First-principles data

A Zn atom (bonded to 4 O at 1.90 to 2.11 Å) in a-InGaZnO₄ cooled at a rate of 3 × 10¹² K/s (defect-free, quenched sample 1) was studied in LAK on r2SCAN geometries (remark: such values missed their lab check; a learned potential made the glass), where its ⁶⁷Zn NMR quadrupolar coupling parameter C_Q equals 25.9 MHz.
Within r2SCAN, a Zn atom (neighbours O at 1.91, 1.92, 2.04 and 2.39 Å; nearest metal Zn at 2.97 Å; 2.15 Å from the defect) at an O vacancy (charge +2; the missing O was bonded to 1 In, 1 Ga and 1 Zn; nearest metals Zn at 2.1 Å, Ga at 2.7 Å, In at 2.9 Å, Zn at 3.4 Å and Ga at 3.5 Å) in amorphous In-Ga-Zn oxide (In:Ga:Zn = 1:2:1) (remark: such values missed their lab check; a learned potential made the glass; includes a lasting rearrangement of the glass) is found to have a ⁶⁷Zn NMR quadrupolar coupling parameter C_Q of 31.7 MHz and an EFG asymmetry parameter η of 0.55.
A Zn atom (bonded to 4 O at 1.93 to 2.03 Å) in amorphous gallium zinc oxide with an atomic Ga:Zn ratio of 1:1 (defect-free, quenched sample 1) was studied in r2SCAN (remark: such values missed their lab check; a learned potential made the glass), where its ⁶⁷Zn NMR quadrupolar coupling parameter C_Q equals -10.9 MHz and its EFG asymmetry parameter η equals 0.64.
A Zn atom (bonded to 4 O; 3.64 Å from the defect) at an O vacancy (charge 0; the missing O was bonded to 2 In and 2 Ga; nearest metals Ga at 1.5 Å, Ga at 1.9 Å, In at 2.4 Å, In at 2.5 Å and Zn at 3.5 Å) in In-Ga-Zn oxide (amorphous, 4:2:3 metal atomic ratio) was studied in LAK on r2SCAN geometries (remark: such values missed their lab check; a learned potential made the glass; it may ionize in a larger cell), where its ⁶⁷Zn NMR quadrupolar coupling parameter C_Q equals -24.7 MHz.
A Zn atom (bonded to 4 O; 2.76 Å from the defect) at an O vacancy holding two H (charge 0; as two H on metals; the missing O was bonded to 1 Ga and 3 Zn; nearest metals Ga at 1.9 Å, Zn at 2.0 Å, Zn at 2.0 Å, Zn at 2.3 Å and Ga at 3.4 Å) in In-Ga-Zn oxide (amorphous, 1:3:6 metal atomic ratio) was studied in HSE06 on r2SCAN geometries (remark: such values missed their lab check; a learned potential made the glass), where its ⁶⁷Zn NMR quadrupolar coupling parameter C_Q equals 37.1 MHz.
A Zn atom (bonded to 4 O; 3.86 Å from the defect) at an O vacancy holding two H (charge +2; as one H on metal and a hydroxyl; the missing O was bonded to 1 In and 3 Zn; nearest metals Zn at 2.0 Å, Zn at 2.0 Å, In at 2.1 Å, Zn at 2.4 Å and Zn at 3.6 Å) in In-Ga-Zn oxide (amorphous, 1:1:2 metal atomic ratio) was studied in r2SCAN (remark: such values missed their lab check; a learned potential made the glass), where its ⁶⁷Zn NMR quadrupolar coupling parameter C_Q equals -21.5 MHz and its EFG asymmetry parameter η equals 0.25.
A Zn atom (bonded to 4 O; 3.69 Å from the defect) at interstitial H (charge -1; as a hydroxyl; nearest metals Zn at 2.6 Å, In at 2.7 Å, In at 2.7 Å, Zn at 2.9 Å and In at 2.9 Å) in In-Ga-Zn oxide (amorphous, 2:1:2 metal atomic ratio) was studied in LAK on r2SCAN geometries (remark: such values missed their lab check; a learned potential made the glass; it may ionize in a larger cell; metals trap two of the electrons, and in HSE06 such forms are almost never as stable as charge +1), where its ⁶⁷Zn NMR quadrupolar coupling parameter C_Q equals -21.9 MHz.
Within r2SCAN, a Zn atom (bonded to 4 O; 2.45 Å from the defect) at interstitial H (charge +1; as a hydroxyl; nearest metals Zn at 2.3 Å, In at 2.3 Å, Zn at 2.4 Å, Ga at 2.7 Å and Zn at 3.0 Å) in In-Ga-Zn oxide (amorphous, 2:1:3 metal atomic ratio) (remark: such values missed their lab check; a learned potential made the glass) is found to have a ⁶⁷Zn NMR quadrupolar coupling parameter C_Q of 27.8 MHz and an EFG asymmetry parameter η of 0.70.
Within r2SCAN, a Zn atom (bonded to 5 O; 2.87 Å from the defect) at an O vacancy holding one H (charge -1; as H on metal; the missing O was bonded to 3 In; nearest metals In at 1.9 Å, In at 2.0 Å, In at 2.4 Å, In at 2.7 Å and Zn at 4.0 Å) in amorphous In-Zn oxide (In:Zn = 5:1) (remark: such values missed their lab check; a learned potential made the glass; the structure isn't a minimum in HSE06; it may ionize in a larger cell; metals trap two of the electrons, and in HSE06 such forms are almost never as stable as charge +1) is found to have a ⁶⁷Zn NMR quadrupolar coupling parameter C_Q of 33.9 MHz and an EFG asymmetry parameter η of 0.70.
Within LAK on r2SCAN geometries, a Zn atom (bonded to 4 O at 1.91 to 2.01 Å) in amorphous indium zinc oxide with an atomic In:Zn ratio of 1:3 (defect-free, quenched sample 3) (remark: such values missed their lab check; a learned potential made the glass) is found to have a ⁶⁷Zn NMR quadrupolar coupling parameter C_Q of 22.1 MHz.
Within LAK on r2SCAN geometries, a Zn atom (bonded to 4 O at 1.95 to 2.04 Å) in amorphous indium zinc oxide with an atomic In:Zn ratio of 1:1 (defect-free, quenched sample 3) (remark: such values missed their lab check; a learned potential made the glass) is found to have a ⁶⁷Zn NMR quadrupolar coupling parameter C_Q of 17.1 MHz.
A Zn atom (bonded to 4 O; 3.63 Å from the defect) at an O vacancy holding one H (charge +1; as H on metal; the missing O was bonded to 2 In, 1 Ga and 1 Zn; nearest metals Ga at 2.0 Å, In at 2.3 Å, In at 2.5 Å, Zn at 2.5 Å and In at 3.4 Å) in In-Ga-Zn oxide (amorphous, 5:1:3 metal atomic ratio) was studied in r2SCAN (remark: such values missed their lab check; a learned potential made the glass), where its ⁶⁷Zn NMR quadrupolar coupling parameter C_Q equals 27.6 MHz and its EFG asymmetry parameter η equals 0.80.
Within LAK on r2SCAN geometries, a Zn atom (bonded to 4 O at 1.91 to 2.07 Å) in amorphous gallium zinc oxide with an atomic Ga:Zn ratio of 1:5 (defect-free, quenched sample 2) (remark: such values missed their lab check; a learned potential made the glass) is found to have a ⁶⁷Zn NMR quadrupolar coupling parameter C_Q of -21.5 MHz.
Within r2SCAN, a Zn atom (bonded to 5 O; 3.26 Å from the defect) at interstitial H (charge -1; as H on metal; nearest metals Zn at 1.6 Å, Zn at 1.8 Å, Ga at 2.8 Å, Ga at 2.9 Å and Ga at 3.1 Å) in amorphous gallium zinc oxide with an atomic Ga:Zn ratio of 1:2 (remark: such values missed their lab check; a learned potential made the glass; usually not the lowest form at this charge) is found to have a ⁶⁷Zn NMR quadrupolar coupling parameter C_Q of 16.7 MHz and an EFG asymmetry parameter η of 0.44.
A Zn atom (bonded to 4 O; 2.69 Å from the defect) at interstitial H (charge +1; as a hydroxyl; nearest metals Zn at 2.4 Å, Zn at 2.4 Å, Zn at 2.5 Å, Zn at 2.7 Å and Zn at 2.8 Å) in In-Ga-Zn oxide (amorphous, 1:1:4 metal atomic ratio) was studied in HSE06 on r2SCAN geometries (remark: such values missed their lab check; a learned potential made the glass), where its ⁶⁷Zn NMR quadrupolar coupling parameter C_Q equals 15.3 MHz.
Within r2SCAN, a Zn atom (bonded to 5 O; 2.75 Å from the defect) at interstitial H (charge -1; as H on metal; nearest metals Zn at 1.7 Å, Zn at 1.7 Å, Zn at 1.8 Å, Zn at 2.8 Å and In at 3.2 Å) in amorphous indium zinc oxide with an atomic In:Zn ratio of 1:2 (remark: such values missed their lab check; a learned potential made the glass; it may ionize in a larger cell; usually not the lowest form at this charge) is found to have a ⁶⁷Zn NMR quadrupolar coupling parameter C_Q of -14.6 MHz and an EFG asymmetry parameter η of 0.40.
Within r2SCAN, a Zn atom (bonded to 4 O; 3.36 Å from the defect) at interstitial H (charge +1; as a hydroxyl; nearest metals Zn at 2.3 Å, Ga at 2.4 Å, Zn at 2.6 Å, Zn at 2.8 Å and Ga at 3.1 Å) in amorphous gallium zinc oxide with an atomic Ga:Zn ratio of 2:1 (remark: such values missed their lab check; a learned potential made the glass) is found to have a ⁶⁷Zn NMR quadrupolar coupling parameter C_Q of -22.6 MHz and an EFG asymmetry parameter η of 0.35.
A Zn atom (bonded to 4 O; 3.77 Å from the defect) at an O vacancy holding one H (charge +1; as H on metal; the missing O was bonded to 2 In and 2 Zn; nearest metals Zn at 1.9 Å, In at 2.0 Å, In at 2.2 Å, Zn at 2.4 Å and Zn at 3.0 Å) in amorphous In-Ga-Zn oxide (In:Ga:Zn = 5:1:6) was studied in r2SCAN (remark: such values missed their lab check; a learned potential made the glass), where its ⁶⁷Zn NMR quadrupolar coupling parameter C_Q equals 18.5 MHz and its EFG asymmetry parameter η equals 0.29.
A Zn atom (bonded to 4 O; 3.55 Å from the defect) at an O vacancy (charge 0; the missing O was bonded to 3 In and 1 Zn; nearest metals Zn at 1.5 Å, In at 2.0 Å, In at 2.4 Å, In at 2.7 Å and In at 3.4 Å) in In-Ga-Zn oxide (amorphous, 3:1:2 metal atomic ratio) was studied in LAK on r2SCAN geometries (remark: such values missed their lab check; a learned potential made the glass; includes a lasting rearrangement of the glass), where its ⁶⁷Zn NMR quadrupolar coupling parameter C_Q equals -30.6 MHz.